Simulation summary

N on O's site in amorphous In-Ga-Zn oxide (In:Ga:Zn = 2:1:3), at an O site originally bonded to In at 2.19 Å, In at 2.22 Å, In at 2.23 Å, In at 2.25 Å, Fermi level at the conduction band minimum, against ½N2 and ½O2
functional: r2SCAN
remark: a learned potential made the glass; not checked against measurements, and a related check on crystals missed; a single hole may be bound too weakly; one site in one model; includes a lasting rearrangement of the glass
ΔE_f (charge 0): 4.71 eV

hydrogenated amorphous silicon carbonitride (SiCN:H) with 21% H (modelled as Si46N32C26H28), reaction Si-C + H2O → Si-OH + H-C of one molecule with one Si-C bond, at one 1.91 Å bond picked for a low product, with the attacked Si bonded to 2 N and 2 C, and the leaving C to 1 H and 3 Si at angles of 84°, 114° and 122° to the bond
functional: rev-vdW-DF2 on r2SCAN+rVV10 geometries
remark: barely checked against measurements; the glass is a bond-switching model; this glass's gap and easiest reactions may be those of defects; probably about 0.2 eV too low, to judge by coupled cluster on molecules
transition state energy E_TS (referenced to the free gas and pristine glass): 0.97 eV
transition-state energy above the molecule's lowest state beside the bond: 1.60 eV

aqueous cleavage of the Ga-O bond of Ga(OH)2(H2O)-OSn(OH)3 (a cluster model of an oxide of In, Ga, Zn or Sn, such as IGZO or ITO) by HF2⁻, 3 extra explicit H2O, [etchant] = 1 M, incoming ligand coordinates to the metal first
functional: LC-ωPBE-D3(BJ)/SMD//B3LYP-D4
remark: this method missed its lab check; the change with temperature is unreliable; the metal has fewer neighbors than in many solids, so may react far more easily than its film; the metal may hold too few waters; ωB97M-V's barriers on metals are below measured ones; forms with a further bridge, which can be much lower, were left out
log10(k_Eyring/s⁻¹) per bond at 80 °C with 1 mol/L etchant: 9.9

CCHCHC* → 2 CHC* on Ru(10-11)
functional: r2SCAN+rVV10//rev-vdW-DF2
remark: the same calculation in rev-vdW-DF2 missed its lab check
E_a from the adsorbed reactant: 1.52 eV